Simulation summary

[DFT (PBEsol)] hydroxylated α-cristobalite SiO₂(101) (single silanols, 4.9 OH/nm²), band of the rock of CH3 bonded to C (mixed with the skeletal bend at N bonded to two C and Hf; Hf-N stretch of N bonded to two C and Hf; the 6th highest in wavenumber of 7 such; one mode per cell) at the reacting site after the step O-H* + Hf(NEt2)4 → O-Hf(NEt2)3* + HNEt2, cell covering 1.6 square nanometres (remark: such values missed their lab check in r2SCAN+rVV10; the product may have lower forms): harmonic normal-mode frequency = 548 cm⁻¹
[RPBE at r2SCAN's lattice] wurtzite GaN (P63mc), B on Ga's site next to Mn on Ga's site, charge 0, C1 symmetry, local vibrational mode: the 2nd highest of 9 (remark: may lie within the host's longitudinal optical band): mode frequency (harmonic) = 751 cm⁻¹
[r2SCAN meta-GGA] theta-Al₂O₃, Ga–H defect pair (Ga_Al–Hᵢ), charge +1, C1 symmetry, local vibrational mode: the 2nd highest of 3, a bend or wag of H across its bonds to O and O: mode frequency (harmonic) = 1432 cm⁻¹, harmonic wavenumber for a supercell of 100 lattice sites with single-k-point sampling = 1437 cm⁻¹, ω_harm (defect H → D) = 1039 cm⁻¹
[PBEsol at r2SCAN's lattice] 4H-SiC, Mg–Ti defect pair (MgSi–TiSi), 4H polytype, charge -2, C1 symmetry, local vibrational mode: the 2nd highest of 5, mostly of atoms other than the defect's Mg, in a phonon gap (remark: its lab check passed, but had no case like this): mode frequency (harmonic) = 690 cm⁻¹
[rev-vdW-DF2] amorphous InGaZnO4 with 6.9 OH per nm², band of the rock of CH3 bonded to Sn (the lower in wavenumber of 2 such; 2 modes per cell) at the reacting site after the step O-SnMe3* + H2O → O-SnMe2(OH)* + CH4 (earlier: SnMe4 binds at O-H and loses Me as CH4), 1.2 nm² cell (remark: such values missed their lab check in r2SCAN+rVV10; one small patch, and a learned potential made the glass; the product may have lower forms): harmonic band position averaged over modes with intensities as weights = 727 cm⁻¹
[DFT (PBEsol)] bare Si(001)-2×1, band of the As-H stretch of AsH2 bonded to Si (the lower in wavenumber of 2 such; one mode per cell) at the reacting site after the step AsH3(g) → AsH2* + H* (at the two atoms of one dimer (bare Si and bare C)), cell covering 2.4 square nanometres (remark: the product may have lower forms): harmonic normal-mode frequency = 2038 cm⁻¹
[r2SCAN+rVV10] Ru(0001) (clean), band of the Co-C stretch of C bonded to Co, O and three Ru (one mode per cell) at the reacting site after the step CoCp(CO)2 → Co(C5H5)(CO)* + CO*, cell covering 1.0 square nanometres (remark: such values missed their lab check in r2SCAN+rVV10; the product may have lower forms): harmonic normal-mode frequency = 563 cm⁻¹, harmonic wavenumber after deuteration (H → D) = 560 cm⁻¹
[rev-vdW-DF2] β-Si3N4(10-10) with 4.5 NH2 and 4.5 NH per nm², band of the rock of NH2 bonded to Si (6 modes per cell) at the reacting site before the step N-H* + HfCl4 → N-HfCl3* + HCl, 1.3 nm² cell (remark: such values missed their lab check in r2SCAN+rVV10): harmonic band position averaged over modes with intensities as weights = 930 cm⁻¹
[HSE06 at r2SCAN's lattice] wurtzite AlN, Y–H defect pair (Y_Al–Hᵢ), charge -1, Cs symmetry, local vibrational mode: the highest of 3, mainly a stretch of Y-H: mode frequency (harmonic) = 1762 cm⁻¹
[HSE06 at r2SCAN's lattice] m-HfO₂, Nb–H defect pair (Nb_Hf–Hᵢ), charge -1, C1 symmetry, local vibrational mode: the 3rd highest of 3: mode frequency (harmonic) = 969 cm⁻¹